Simulation summary

Q: What does r2SCAN meta-GGA give for PtPdSi (I-4m2)?
A: The cell length a is 4.046 Å and the c lattice constant is 5.636 Å.

Q: What does DFT (PBEsol) give for GaAl4P5 (Imm2)?
A: The cell length a is 3.865 Å, the b is 19.32 Å and the c lattice constant is 5.463 Å.